Computed values

O-site P (PO) in monoclinic indium gallium zinc oxide (P2/m) (Ga and Zn ordered in rows, charge +2, spin 1/2, on the O site with 2 Ga and 2 Zn at a mean 2.03 Å, about C1 symmetry, nucleus: Ga with 4 O at 1.85 to 2.18 Å and 1 P at 2.32 Å, 2.32 Å from the atom with the most spin) was studied in HSE06 (remark: this charge is never the stable one; the isotropic part lacks core polarization), where its ⁶⁹Ga A-tensor eigenvalue of least magnitude equals 10.3 MHz, its intermediate-magnitude principal value of the ⁶⁹Ga hyperfine tensor equals 11.5 MHz and its principal value of A(⁶⁹Ga) with the greatest magnitude equals 36.5 MHz.